At the harmonic transition-state theory on r2SCAN+rVV10//rev-vdW-DF2 level, scission of surface-bound CHC(O)CCHCHC into surface-bound CCHCHCCO and CH on Rh(211) (remark: the same calculation in rev-vdW-DF2 missed its lab check on barriers; the slab's lower magnetic state isn't used) shows a log10 of the rate constant of the forward reaction in s⁻¹ at 200 °C of 2.7, a log10 of the rate constant of the forward reaction in s⁻¹ at 300 °C of 4.6, a log10 of the rate constant of the forward reaction in s⁻¹ at 400 °C of 6.0 and a base-10 logarithm of the per-site reverse rate constant in s⁻¹ at 300 °C and unit coverages of 1.4.
According to harmonic transition-state theory on r2SCAN+rVV10//rev-vdW-DF2, the reaction MoCp(CO)* → Mo(CO)* + (Cp)* on Mo(111) (remark: the same calculation in rev-vdW-DF2 missed its lab check on barriers) has a log10 of the rate constant of the forward reaction in s⁻¹ at 200 °C of 5.6, a log10 of the rate constant of the forward reaction in s⁻¹ at 300 °C of 6.9, a log10 of the rate constant of the forward reaction in s⁻¹ at 400 °C of 7.7 and a base-10 logarithm of the per-site reverse rate constant in s⁻¹ at 300 °C and unit coverages of 8.6.
At the harmonic transition-state theory on RPBE//rev-vdW-DF2 level, Al(CH3CH(CH2)CH3)3I* → Al(CH3CH(CH2)CH3)3* + I* on the Al-terminated γ-TiAl(110) surface shows a log10 of the rate constant of the forward reaction in s⁻¹ at 200 °C of 8.8, a log10 of the rate constant of the forward reaction in s⁻¹ at 300 °C of 9.5, a log10 of the rate constant of the forward reaction in s⁻¹ at 400 °C of 10.0 and a base-10 logarithm of the per-site reverse rate constant in s⁻¹ at 300 °C and unit coverages of 13.1.
According to harmonic transition-state theory on optB88-vdW//rev-vdW-DF2, the H-transfer step from adsorbed CH2NH2 to the Ir(111) surface, CH2NH2* → CHNH2* + H* (remark: the same calculation in rev-vdW-DF2 missed its lab check on barriers) has a log10 of the rate constant of the forward reaction in s⁻¹ at 200 °C of 7.3, a log10 of the rate constant of the forward reaction in s⁻¹ at 300 °C of 8.3, a log10 of the rate constant of the forward reaction in s⁻¹ at 400 °C of 9.0 and a base-10 logarithm of the per-site reverse rate constant in s⁻¹ at 300 °C and unit coverages of 6.8.
At the harmonic transition-state theory on r2SCAN+rVV10//rev-vdW-DF2 level, the decomposition of the AlF adsorbate to Al and F adatoms on ruthenium (0001) (remark: the same calculation in rev-vdW-DF2 missed its lab check on barriers) shows a log10 of the rate constant of the forward reaction in s⁻¹ at 200 °C of -8.1, a log10 of the rate constant of the forward reaction in s⁻¹ at 300 °C of -4.5, a log10 of the rate constant of the forward reaction in s⁻¹ at 400 °C of -2.0, a base-10 logarithm of the per-site reverse rate constant in s⁻¹ at 300 °C and unit coverages of 10.0 and a log₁₀ of the surface reaction probability per collision from the gas phase at 300 °C of 0.0.
At the harmonic transition-state theory on r2SCAN+rVV10//rev-vdW-DF2 level, NO* + * → N* + O* on Al/Rh-terminated RhAl(110), with * a surface site (remark: the same calculation in rev-vdW-DF2 missed its lab check on barriers) shows a log10 of the rate constant of the forward reaction in s⁻¹ at 200 °C of 8.6, a log10 of the rate constant of the forward reaction in s⁻¹ at 300 °C of 9.2, a log10 of the rate constant of the forward reaction in s⁻¹ at 400 °C of 9.7 and a base-10 logarithm of the per-site reverse rate constant in s⁻¹ at 300 °C and unit coverages of -12.0.
At the harmonic transition-state theory on RPBE//rev-vdW-DF2 level, the reaction cyclo[CH2CHCHCHCHCH]* → C6H6* + H* on Si-terminated tetragonal WSi2(112) shows a log10 of the rate constant of the forward reaction in s⁻¹ at 200 °C of 8.7, a log10 of the rate constant of the forward reaction in s⁻¹ at 300 °C of 9.8, a log10 of the rate constant of the forward reaction in s⁻¹ at 400 °C of 10.5 and a base-10 logarithm of the per-site reverse rate constant in s⁻¹ at 300 °C and unit coverages of 5.6.
According to harmonic transition-state theory on optB88-vdW//rev-vdW-DF2, the reaction Ti(CH3)2* → Ti(CH3)* + CH3* on Si-terminated C54-TiSi2(111) (remark: the same calculation in rev-vdW-DF2 missed its lab check on barriers; the saddle is mainly another motion than the bond's breaking) has a log10 of the rate constant of the forward reaction in s⁻¹ at 200 °C of 7.4, a log10 of the rate constant of the forward reaction in s⁻¹ at 300 °C of 8.4, a log10 of the rate constant of the forward reaction in s⁻¹ at 400 °C of 9.1 and a base-10 logarithm of the per-site reverse rate constant in s⁻¹ at 300 °C and unit coverages of 5.3.
At the harmonic transition-state theory on r2SCAN+rVV10//rev-vdW-DF2 level, splitting of chemisorbed CH3C(CH2)NH2 into adsorbed CH2C(CH2)NH2 and a hydrogen adatom on Al-terminated θ-CuAl2(001) (remark: the same calculation in rev-vdW-DF2 missed its lab check on barriers) shows a log10 of the rate constant of the forward reaction in s⁻¹ at 200 °C of -3.1, a log10 of the rate constant of the forward reaction in s⁻¹ at 300 °C of -0.2, a log10 of the rate constant of the forward reaction in s⁻¹ at 400 °C of 1.9, a base-10 logarithm of the per-site reverse rate constant in s⁻¹ at 300 °C and unit coverages of 5.4 and a log₁₀ of the surface reaction probability per collision from the gas phase at 300 °C of -1.0.
At the harmonic transition-state theory on optB88-vdW//rev-vdW-DF2 level, the reaction Mo(N(CH3)2)(NH3)* → Mo(N(CH3)2)(NH2)* + H* on Mo/N-terminated β-Mo2N(001) (remark: the same calculation in rev-vdW-DF2 missed its lab check on barriers) shows a log10 of the rate constant of the forward reaction in s⁻¹ at 200 °C of 7.0, a log10 of the rate constant of the forward reaction in s⁻¹ at 300 °C of 7.9, a log10 of the rate constant of the forward reaction in s⁻¹ at 400 °C of 8.6 and a base-10 logarithm of the per-site reverse rate constant in s⁻¹ at 300 °C and unit coverages of -2.0.
At the harmonic transition-state theory on RPBE//rev-vdW-DF2 level, the reaction AlHCl* → AlCl* + H* on Al-terminated Al3Ta(110) shows a log10 of the rate constant of the forward reaction in s⁻¹ at 200 °C of 6.5, a log10 of the rate constant of the forward reaction in s⁻¹ at 300 °C of 7.8 and a log10 of the rate constant of the forward reaction in s⁻¹ at 400 °C of 8.6.
According to harmonic transition-state theory on RPBE//rev-vdW-DF2, the H-transfer step from adsorbed CH3C(CH)(CH3)NH2 to the Co(0001) surface, CH3C(CH)(CH3)NH2* → CH3C(C)(CH3)NH2* + H* has a log10 of the rate constant of the forward reaction in s⁻¹ at 200 °C of 10.0, a log10 of the rate constant of the forward reaction in s⁻¹ at 300 °C of 10.6, a log10 of the rate constant of the forward reaction in s⁻¹ at 400 °C of 11.0 and a base-10 logarithm of the per-site reverse rate constant in s⁻¹ at 300 °C and unit coverages of 8.3.